crystal; symmetry; method; result
YBi2MnO6; P1; r2SCAN+U; mean spins with what they induce (Mn) 4 μB
La2Rh4Sn3Bi; P-4m2; DFT (r2SCAN); "mean Bader basin volume (La) 22.9 Å³; mean Bader basin volume (Rh) 22.4 Å³; mean Bader basin volume (Sn) 21.2 Å³; mean Bader basin volume (Bi) 23.7 Å³"